formula & space group & theory & result \\
\hline
Cr2Pu3N6 & I4/mmm & DFT (r2SCAN) & cell volume per atom 12.2 Å3/atom \\
Rb$_2$LiRhCl$_6$ & #164 & r²SCAN+rVV10 & m$_e$* 1.70 m₀ \\
C$_{15}$H$_{16}$O$_4$S & #2 & r²SCAN + spin-orbit coupling & SOC-induced valence-band spin splitting 0.00 meV; linear spin-splitting coefficient for holes 0.00 eV Å; spin splitting of the conduction band 0.00 meV; conduction band spin splitting parameter α$_c$ 0.00 eV Å \\
C$_{12}$H$_{30}$Cl$_3$CoN$_6$ & #148 & r²SCAN+rVV10 shifted to the HSE06 gap & E$_{onset}$ (direct absorption, α = 1/μm) 3.86 eV; computed absorption onset energy minus bandgap 0.03 eV; E$_{onset}$ (direct absorption, α = 10/μm) 4.98 eV; α at 589 nm (direct transitions only) 0.00 per μm; ideal solar cell efficiency η (thickness L = 0.5 μm, direct absorption) 0.1 % \\